| Compound | Space group | Case | Theory | Remark | Principal component of A(¹⁷⁷Hf) with the smallest absolute value [MHz] | Hafnium-177 hyperfine interaction tensor eigenvalue with the middle absolute value [MHz] | Principal component of A(¹⁷⁷Hf) with the largest absolute value [MHz] |
|---|---|---|---|---|---|---|---|
| monoclinic HfO2 | P21/c | Lu on Hf's site next to Ti on Hf's site, charge +2, spin 3/2, about C1 symmetry, nucleus: Hf with 7 O at 2.03 to 2.29 Å, 2.29 Å from the atom with the most spin | HSE06 | hardly checked against measurements for such a metal; the isotropic part lacks core polarization | -10.1 | -10.3 | -10.6 |